{"formula": "Ag₅InF₈", "sg": "C2/m", "case": "Agᵢ× center, 28-atom supercell", "xc": "HSE06", "remark": "doubtful: the cells may differ in a second way, such as a distortion that only some of them made, so their differences needn't come from the stated change", "calculated width of the largest electronic gap close to EF [eV]": 1.180}
{"formula": "SrRuAgP", "sg": "P4/nmm", "case": "(100) surface plane, 4.0 Å thick layer", "xc": "PBEsol", "mean density of states in a window of roughly ±0.2 eV centred on EF [states/eV per atom]": 0.602}